Calculated properties

- ZrAuGa2 (space group P4/mmm, tetragonal), Li replacing Ga (Li_Ga), 1 in 16: DFT-PBEsol electronic density of states near the Fermi level (within about 0.4 eV) 0.411 states/eV per atom
- YTiPt (space group P-62m, hexagonal): DFT-PBEsol electronic density of states near the Fermi level (within about 0.4 eV) 1.071 states/eV per atom
- Sn3Si5C3Ge5 (space group Pm, monoclinic), P replacing Ge (P_Ge) (site 1 of 5), 1 in 10: r2SCAN+SOC electronic density of states near the Fermi level (within about 0.4 eV) 0.130 states/eV per atom
- Zn2Cr3O8 (space group C2/m, monoclinic), Al replacing Zn (Al_Zn), 1 in 4: DFT-r2SCAN electronic density of states near the Fermi level (within about 0.4 eV) 0.283 states/eV per atom, spin polarisation near the Fermi level 100 %, total magnetic moment per cell 13 μ_B, largest local magnetic moment (spin contribution) 2.041 μ_B
- La2Zr2BiSb (space group Fmm2, orthorhombic): DFT-PBEsol electronic density of states near the Fermi level (within about 0.4 eV) 1.132 states/eV per atom, polycrystalline shear modulus in the Voigt-Reuss-Hill approximation 31.90 GPa, VRH-averaged elastic modulus E 83.84 GPa, elastic stiffness constant C11 102.8 GPa, elastic stiffness constant C12 66.11 GPa, elastic stiffness constant C13 53.03 GPa
- Ta2WMo2Si3 (space group C2/c, monoclinic), neutral Si-site vacancy (V_Si) (next to 4 Mo, 2 Si and 4 Ta), 32-atom cell: DFT-HSE06 electronic density of states near the Fermi level (within about 0.4 eV) 0.415 states/eV per atom
- BaHfAs2 (space group R-3m, rhombohedral), neutral As-site vacancy (V_As), 28-atom cell: DFT-PBEsol electronic density of states near the Fermi level (within about 0.4 eV) 0.342 states/eV per atom
- Y3Pd3Si2Ge (space group P-62m, hexagonal): MS-B86bl electronic density of states near the Fermi level (within about 0.4 eV) 0.496 states/eV per atom
- Ag2CuSnS4 (space group I-4, tetragonal), Al replacing Sn (Al_Sn), 1 in 4: AM05 electronic density of states near the Fermi level (within about 0.4 eV) 0.587 states/eV per atom
- K2Sc2Bi2Se (space group I4/mmm): DFT-r2SCAN electronic density of states near the Fermi level (within about 0.4 eV) 0.247 states/eV per atom
- LaIrRhSnP (space group P4/nmm), neutral La vacancy, 30-atom cell: HSE12 electronic density of states near the Fermi level (within about 0.4 eV) 0.334 states/eV per atom
- TaMo2 (space group P-3m1, trigonal): DFT-r2SCAN electronic density of states near the Fermi level (within about 0.4 eV) 0.524 states/eV per atom
- Hf5ZrC3N3 (space group Amm2, orthorhombic), neutral antisite C on the N sublattice (C_N) (next to 5 Hf and 1 Zr), 24-atom cell: DFT-r2SCAN electronic density of states near the Fermi level (within about 0.4 eV) 0.193 states/eV per atom
- palladium trifluoride (space group P321, trigonal): DFT-HSE06 (remark: doubtful) electronic density of states near the Fermi level (within about 0.4 eV) 0.240 states/eV per atom
- TaNb2W2Mo (space group Amm2, orthorhombic), neutral Mo-site vacancy (V_Mo), 24-atom cell: DFT-HSE06 electronic density of states near the Fermi level (within about 0.4 eV) 0.683 states/eV per atom
- Ta4Ni3 (space group Cmmm, orthorhombic), neutral Ta-site vacancy (V_Ta) (14-fold site), 28-atom cell: DFT-HSE06 electronic density of states near the Fermi level (within about 0.4 eV) 0.670 states/eV per atom
- Mn9SiGe2 (space group P-3m1, trigonal): PBEsol+SOC electronic density of states near the Fermi level (within about 0.4 eV) 1.216 states/eV per atom, largest local magnetic moment (spin contribution) 2.316 μ_B, largest orbital moment magnitude on any atom 0.016 μ_B
- Nb6MoSn (space group Pm-3), neutral Nb vacancy, 32-atom cell: DFT-PBEsol electronic density of states near the Fermi level (within about 0.4 eV) 0.855 states/eV per atom
- L1₂-ordered Pt3Ag: optB88-vdW electronic density of states near the Fermi level (within about 0.4 eV) 0.865 states/eV per atom
- Hf2Zr2Pt3Au (space group I4mm, tetragonal): DFT-r2SCAN electronic density of states near the Fermi level (within about 0.4 eV) 0.801 states/eV per atom, polycrystalline shear modulus in the Voigt-Reuss-Hill approximation 56.41 GPa, VRH-averaged elastic modulus E 148.5 GPa, formation energy referenced to the P4mm phases of HfZrAu2 and HfZrPt2 17.52 meV atom⁻¹, Poisson's ratio (Voigt–Reuss–Hill average) 0.316, longitudinal acoustic velocity (polycrystalline average) 3.815 km s⁻¹
- cubic BaFeO3 (space group Pm-3m, cubic), vanadium replacing Fe, 1 in 7: r2SCAN+rVV10 electronic density of states near the Fermi level (within about 0.4 eV) 0.141 states/eV per atom, spin polarisation near the Fermi level 40.09 %, total magnetic moment per cell 24.97 μ_B, largest local magnetic moment (spin contribution) 3.489 μ_B
- Fe5BrO8 (space group Pm, monoclinic), close pair: DFT-r2SCAN electronic density of states near the Fermi level (within about 0.4 eV) 0.392 states/eV per atom, spin polarisation near the Fermi level -96.65 %, total magnetic moment per cell 46 μ_B, largest local magnetic moment (spin contribution) 3.950 μ_B
- IrZn15 (space group P-6m2, hexagonal), Ag replacing Zn (Ag_Zn) (site 1 of 5), 1 in 45: DFT-r2SCAN electronic density of states near the Fermi level (within about 0.4 eV) 0.226 states/eV per atom
- YMnRuC2 (space group I-4m2, tetragonal), neutral Y-site vacancy (V_Y), 25-atom cell: DFT-PBEsol electronic density of states near the Fermi level (within about 0.4 eV) 0.639 states/eV per atom, spin polarisation near the Fermi level -18.16 %, total magnetic moment per cell 3.878 μ_B, largest local magnetic moment (spin contribution) 0.864 μ_B
- LaYBi2 (space group R-3m): HISS electronic density of states near the Fermi level (within about 0.4 eV) 0.085 states/eV per atom
- Ta2W2Mo (space group R-3m): HSEsol electronic density of states near the Fermi level (within about 0.4 eV) 0.468 states/eV per atom
- L12 CrPt3 (space group Pm-3m), Sn substituting for Pt, 1 in 24: HSE03 electronic density of states near the Fermi level (within about 0.4 eV) 0.661 states/eV per atom, spin polarisation near the Fermi level 37.48 %, largest local magnetic moment (spin contribution) 3.432 μ_B
- bcc gold, substitutional Cr (Cr_Au), 12.5% Cr: DFT-PBEsol electronic density of states near the Fermi level (within about 0.4 eV) 0.379 states/eV per atom, spin polarisation near the Fermi level 38.03 %, total magnetic moment per cell 4.192 μ_B, largest local magnetic moment (spin contribution) 3.767 μ_B
- MgYAu2 (space group P63/mmc, hexagonal), Mn replacing Mg (Mn_Mg), 1 in 8: r2SCAN+rVV10 electronic density of states near the Fermi level (within about 0.4 eV) 0.504 states/eV per atom, spin polarisation near the Fermi level 0.22 %, total magnetic moment per cell 3.747 μ_B, largest local magnetic moment (spin contribution) 4.333 μ_B
- HfPdZn4 (space group P6/mmm), Cd substituting for Zn, 1 in 24: DFT-r2SCAN electronic density of states near the Fermi level (within about 0.4 eV) 0.316 states/eV per atom
- YMn2Ge2 (space group I4/mmm, tetragonal), neutral Y self-interstitial (Y_i), 25-atom cell: mBEEF electronic density of states near the Fermi level (within about 0.4 eV) 0.544 states/eV per atom, spin polarisation near the Fermi level -36.27 %, total magnetic moment per cell 33.41 μ_B, largest local magnetic moment (spin contribution) 3.658 μ_B
- YRhGe (space group Pnma, orthorhombic): SOGGA11 electronic density of states near the Fermi level (within about 0.4 eV) 0.508 states/eV per atom